Simulation summary

1. GaAgCaSe2S [P1]: DFT-PBEsol hole mass (harmonic mean over directions) 0.985 m_e
2. Cd3MnTe4 [P-43m]: DFT-PBEsol (remark: not the ground state) hole mass (harmonic mean over directions) 0.137 m_e, shear modulus (Hill average) 13.26 GPa, Young's modulus (Hill average) 36.00 GPa, highest zone-centre vibration of the computed cell 189.2 cm⁻¹, largest spin moment on one atom 4.285 μB, energy of mixing from CdTe and MnTe in the F-43m structure -16.91 meV/atom
3. NbK3S4 [I-43m]: AM05 hole mass (harmonic mean over directions) 1.322 m_e
4. BeMgGe2P4 [I-4]: PBEsol+D3(BJ) hole mass (harmonic mean over directions) 0.283 m_e
5. AlGaSc2N4 [P4/mmm]: DFT (r2SCAN) hole mass (harmonic mean over directions) 0.306 m_e
6. AuCu2VSe4 [P-42m]: DFT (r2SCAN) hole mass (harmonic mean over directions) 0.512 m_e
7. SrTiNb2O8 [C2/m]: DFT (LDA) (remark: doubtful) hole mass (harmonic mean over directions) 1.884 m_e
8. La4Ba3O9 [R-3]: r²SCAN+rVV10 hole mass (harmonic mean over directions) 1.866 m_e
9. CsZnTlCl4 [I4mm]: r²SCAN+SOC hole mass (harmonic mean over directions) 1.889 m_e
10. GaAl4Sb5 [I-4]: DFT (LDA) hole mass (harmonic mean over directions) 0.152 m_e
11. SrBaTe2O6 [R-3]: DFT-PBEsol hole mass (harmonic mean over directions) 2.313 m_e, shear modulus (Hill average) 22.69 GPa, Young's modulus (Hill average) 59.14 GPa, elastic constant C11 105.2 GPa, elastic constant C12 45.34 GPa
12. SbGa3Se4S2 [Cm]: DFT-PBEsol hole mass (harmonic mean over directions) 0.709 m_e, highest zone-centre vibration of the computed cell 330.5 cm⁻¹
13. ZnGaPO [Pca21]: AK13 hole mass (harmonic mean over directions) 1.557 m_e
14. ScSr2SbO6 [C2/m]: MS2 (remark: doubtful) hole mass (harmonic mean over directions) 1.946 m_e
15. Pb3ZnSTe3 [Amm2]: DFT (r2SCAN) (remark: doubtful) hole mass (harmonic mean over directions) 0.626 m_e
16. Rb2ThSnS4 [P2/m]: vdW-DF-cx (remark: doubtful) hole mass (harmonic mean over directions) 0.555 m_e
17. BiAlCd2O6 [R3]: hybrid DFT (HSE06) (remark: doubtful) hole mass (harmonic mean over directions) 2.063 m_e
18. Cs3Rb3Au2Br4 [C2/m]: TASK (remark: doubtful) hole mass (harmonic mean over directions) 2.354 m_e
19. BaAs [P-6m2]: DFT (r2SCAN) (remark: doubtful) hole mass (harmonic mean over directions) 0.969 m_e
20. ZnRbP [P63/mmc]: SCAN hole mass (harmonic mean over directions) 0.213 m_e
21. sodium tetrahydrogallate (NaGaH4) [F-43m]: DFT (r2SCAN) hole mass (harmonic mean over directions) 0.834 m_e
22. TlSe-type InKS2: optB88-vdW hole mass (harmonic mean over directions) 1.026 m_e
23. ZnHg2PbS4 [I-42m]: optB88-vdW hole mass (harmonic mean over directions) 0.729 m_e
24. AlInBeS4 [I-4]: mBEEF (remark: doubtful) hole mass (harmonic mean over directions) 2.188 m_e
25. Cd2Rb2F4BrCl [I4mm]: DFT (r2SCAN) (remark: doubtful) hole mass (harmonic mean over directions) 3.204 m_e
26. SrCa2O3 [P-3m1]: mBEEF hole mass (harmonic mean over directions) 0.969 m_e
27. BaY2O4 [Fd-3m]: OFR2 hole mass (harmonic mean over directions) 1.439 m_e
28. GaAlNaLiS4 [I-4]: DFT (r2SCAN) hole mass (harmonic mean over directions) 0.741 m_e, highest zone-centre vibration of the computed cell 446.7 cm⁻¹, energy of mixing from LiNaAl2S4 and LiNaGa2S4 in the I-4 structure 2.034 meV/atom
29. ordered Cs1.5K0.5Te [P-4m2]: r²SCAN-L hole mass (harmonic mean over directions) 2.135 m_e
30. Rb2ICl [Amm2]: HSEsol hole mass (harmonic mean over directions) 1.701 m_e, shear modulus (Hill average) 6.03 GPa, Young's modulus (Hill average) 15.57 GPa, highest zone-centre vibration of the computed cell 114.1 cm⁻¹, Poisson's ratio (Hill average) 0.291, longitudinal speed of sound in a polycrystal 2.480 km/s
31. BiAsOS2 [Ima2]: rev-vdW-DF2 hole mass (harmonic mean over directions) 0.698 m_e
32. lithium hexafluoroantimonate(V) (LiSbF6) [Fm-3m]: DFT-PBEsol (remark: doubtful) hole mass (harmonic mean over directions) 3.155 m_e